Computed values

| Compound | System | Theory | Remark | Result |
|---|---|---|---|---|
| Sn on Cu's site in amorphous Cu50Ta50 | mean over sites | DFT-r2SCAN | not checked against measurements; a learned potential made the glass; only 1 site gave a value; sites were chosen for an easy hop of the host's atom | vacancy binding energy, E_b, with a neighbouring Cu vacancy (positive if attractive) 0.07 eV; E_m into a neighbouring V_Cu 1.05 eV |
| antipolar orthorhombic (Pbca) Hf0.5Zr0.5O2 co-doped with 6.25 cat.% La and 6.25 cat.% Ta | stress-free, one quasi-random Hf14Zr14La2Ta2O64 cell | HSE06 on r2SCAN+rVV10 geometries | not checked against measurements | computed energy band gap (counting any defect levels) 5.18 eV |
| methylated amorphous SiO2 (a model of SiOCH), with 2.8 Si-CH3 and 1.4 OH per nm² | reaction toluidine → C7H8N* + H* (by N-H scission, opening one of the surface's Si-O bonds; toluidine = p-toluidine), 1.45 nm² cell, gas at 10 Pa | transition-state theory on optB88-vdW//r2SCAN+rVV10 | r2SCAN+rVV10 missed its lab check on sticking probabilities; one patch of a glass that a learned potential made; the slab may have a lower form; with estimated vibrations | common logarithm of the forward reaction rate coefficient (per second, from the adsorbed state) at 250 °C -5.5 |
| the aqueous cleavage of the Nb-O bond of NbO(OH)2-ONbO(OH)2 (a cluster model of Nb2O5) by HCl | 3 further explicit waters, etchant at 1 mol/L, its parts already together, a path on which the metal first binds the new group | ωB97M-V/SMD//B3LYP-D4 | this method missed its lab check; includes the metal's uptake of water; the metal may hold too few waters; forms with a further bridge, which can be much lower, were left out | electronic energy ΔE of the product complex referenced to the free reactants -81.9 kJ/mol |
| Pt(111) with 3.7 Br/nm² on the terrace | etch step *PtBr + *Br → PtBr2(g) (the Pt is an adatom, and takes Br from the terrace), 1.07 nm² cell | transition-state theory on r2SCAN+rVV10 | not checked against measurements; its electronic state is in doubt; other bonds change too; the products lie above the transition state; the saddle may be that of another motion | log10 of the rate constant for crossing the barrier (in s⁻¹) at 25 °C 10.6; log10 of the rate constant for crossing the barrier (in s⁻¹) at 250 °C 11.4; log10 of the rate constant for crossing the barrier (in s⁻¹) at 600 °C 11.8 |
| reaction Ir(EtCp)* + O* → Ir* + cyclo[C(CH2CH3)(O)CHCHCHCH]* on Ir(111) | - | r2SCAN+rVV10//rev-vdW-DF2 | the same calculation in rev-vdW-DF2 missed its lab check; the saddle is only one stage's, and another may be higher; the barrier may be too low, as DFT didn't follow the whole path; DFT didn't follow the whole path | activation energy E_a (reference: reactants adsorbed separately) 2.48 eV |
| gas-phase reaction SiCl(CH3)3 + cyclo[OSiH2OSiH2OSiH2] → Si(CH3)3(OSiH2OSiH2OSiH2Cl) | second reactant: a molecular model of a siloxane ring of three Si; surface modeled: silica | ωB97X-D3(BJ) | - | ΔS‡(298 K, 1 bar) relative to separated reactants on the singlet surface -181.8 J/(mol K); ΔZPVE from the separated reactants to the singlet TS 5.7 kJ/mol |
| As in place of one Si atom 4.5 Å below the Si-terminated hexagonal MoSi2(10-11) surface | - | RPBE on rescaled rev-vdW-DF2 geometries | the same calculation in rev-vdW-DF2 missed its lab check on pure metals | formation energy of substitutional As at the Si site relative to AsH3(g) − 3/2 H2(g) and Si(s) 0.60 eV |
| 4H-CSi | silicon-site iron, 4H polytype, hexagonal (h) Si site, neutral, averaged over directions | PBEsol (partly with r2SCAN force constants) + T-matrix and Boltzmann transport | the same calculation in r2SCAN missed its lab check; from a small supercell, whose images affect the defect strongly | defect concentration for a 10% reduction in lattice thermal conductivity at 300 K 7.7e+18 per cm³; defect concentration for a 50% reduction in lattice thermal conductivity at 300 K 1.4e+20 per cm³ |
| rhombohedral perovskite AlLaO3 | Na_i diffusion, path: the lowest for long-range travel, charge +1 | DFT-HSE06 | rough, as the host's stress is far from linear; not checked against measurements | activation volume for migration (positive when the barrier increases with pressure) 2.1 Å^3; strain derivative of the migration barrier for biaxial strain in the (001) plane (tensile positive) -222 meV/%; minimum strain derivative of the migration barrier over orientations, uniaxial stress along [100] (tensile strain positive) -282 meV/%; maximum strain derivative of the migration barrier over orientations, uniaxial stress along [100] (tensile strain positive) 68 meV/% |
| gas-phase dissociative ionization e⁻ + PMe2(NHtBu) → PMe2 + NHtBu⁺ (rearranged) + 2 e⁻ | - | ωB97M-V//ωB97X-D3(BJ) | not checked against measurements | 0 K thermochemical limit for the reaction 8.20 eV |
| clean C54-TiSi2(001) slab | surface Ti atom (bonded to 8 Si, and to P of the adsorbate; level with the adsorbate-free surface's top heavy atom) beside intact adsorbed PH3, coverage 0.64 per nm² | RPBE ΔSCF on r2SCAN+rVV10 geometries | its lab check passed, but had no case like this; the thin slab distorts; the surface is metastable, as it has a lower form; its calibration, in a metal, may not carry over; at best metastable, as a reacted form is lower | Ti 2p3/2 core-electron binding energy (CEBE) from E_F on a scale anchored to one measured line 453.72 eV |